Task: estimate the PBEsol result for Hf2ZrGeO8 in I-42m (remark: doubtful).
Answer: average of the 4 shortest interatomic distances from the Ge site 1.784 angstrom

Q: What does HSE06 give for GeMg₂O₆Sn₃ in Cm?
A: The average of the 4 shortest interatomic distances from the Ge site is 2.065 angstrom.

Task: estimate the PBEsol result for CaGePd in P2₁/c.
Answer: average of the 4 shortest interatomic distances from the Ge site 2.546 angstrom

Q: What does r2SCAN give for Ca3GeO5 in I4/mcm (remark: doubtful: two programs disagree under PBEsol)?
A: The average of the 4 shortest interatomic distances from the Ge site is 1.744 angstrom.

Task: estimate the r2SCAN+D3(BJ) result for C₄GeN₄O₄ in P2₁/c.
Answer: average of the 4 shortest interatomic distances from the Ge site 1.793 angstrom

Q: What does r2SCAN+rVV10 give for PdPtGe2S6 in Cm?
A: The average of the 4 shortest interatomic distances from the Ge site is 2.236 angstrom.